Simulation summary

| Compound | Symmetry | System | experiment | Theory | Remark | Surface energy [J/m²] |
|---|---|---|---|---|---|---|
| rutile SnO2 | P42/mnm | (001) surface, 8.0 Å film | - | PET-MAD-S 1.6+D3(BJ) (machine-learned potential) | - | 2.39 |
| Co3Si | P63/mmc | (0001)-oriented surface, 5.9 Å thick film | - | PET-MAD-S 1.6 (machine-learned potential) | - | 2.41 |
| LiMgAs | P4/nmm | (100)-oriented surface, 7.9 Å thick film | - | rev-vdW-DF2 | doubtful: it includes the strain energy of another functional's geometry | 0.94 |
| layered α-LiAlO2 | - | (11-20)-oriented surface, 7.0 Å thick film | - | CHGNet 0.3.0 (machine-learned potential) | - | 1.51 |
| t-HfO2 | - | (100)-oriented surface, 10.8 Å thick film | - | PBE | - | 0.95 |
| Fe2CoNi | Pmmm | (110)-oriented surface, 6.2 Å thick film | - | PBE | - | 2.08 |
| 4H-Cu | P63/mmc | (10-10) surface, 8.9 Å film | Cu (phase not stated): mean surface energy 1.72 J/m² (at the melting point) | rSCAN | doubtful: it includes the strain energy of another functional's geometry | 1.59 |
| L12 MgAg3 | - | (111)-oriented surface, 7.1 Å thick film | - | PBEsol | - | 0.99 |
| ZrNbC2 | R-3m | (11-20) surface, 8.0 Å film | - | PBEsol | - | 3.38 |
| ThPd2H2 | P6/mmm | (11-20) surface, 9.2 Å film | - | LDA | doubtful: it includes the strain energy of another functional's geometry | 1.39 |
| L12 PtNi3 | Pm-3m | (111)-oriented surface, 10.6 Å thick film | - | MEAM (force field) | - | 1.61 |
| MoSi2-type Ti2Zn | - | (110)-oriented surface, 4.3 Å thick film | - | RPBE | doubtful: it includes the strain energy of another functional's geometry | 1.92 |
| VNbO4 | P21/c | (010) surface, 4.7 Å film | - | PBEsol | - | 1.02 |
| TiVGe4 | F222 | (110)-oriented surface, 6.4 Å thick film | - | MACE-MPA-0 (machine-learned potential) | - | 1.33 |
| InGa2N3 | Cmc21 | (100)-oriented surface, 14.9 Å thick film | - | PET-OMAD-S (machine-learned potential) | - | 1.71 |
| VMoN2 | P-6m2 | (11-20)-oriented surface, 4.2 Å thick film | - | LDA | doubtful: it includes the strain energy of another functional's geometry | 2.88 |
| Rh2GeSi | Pmn21 | (100) surface, 4.8 Å film | - | PET-OMat-S (machine-learned potential) | - | 1.50 |
| α-Pt2Si | - | (100)-oriented surface, 7.9 Å thick film | - | PET-OMat-S (machine-learned potential) | - | 1.45 |
| MoPt2-type VPt2 | Immm | (001) surface, 16.8 Å film | - | r2SCAN | doubtful: it includes the strain energy of another functional's geometry | 2.45 |
| monoclinic ZrO2 | P21/c | (010) surface, 7.9 Å film | ZrO2 (monoclinic, P21/c): mean surface energy 1.9 J/m² (surface enthalpy, derived from experimental data) | vdW-DF-cx | - | 2.71 |
| In2GaAlN4 | P3m1 | (11-20)-oriented surface, 6.7 Å thick film | - | PBE | - | 1.24 |
| PtPdGe2 | Pmc21 | (010)-oriented surface, 18.5 Å thick film | - | PBEsol | - | 1.89 |
| CoPtGeSi | Pmc21 | (010)-oriented surface, 12.1 Å thick film | - | LDA | doubtful: it includes the strain energy of another functional's geometry | 2.12 |
| AuInSn | R-3m | (0001)-oriented surface, 7.6 Å thick film | - | r2SCAN | - | 0.43 |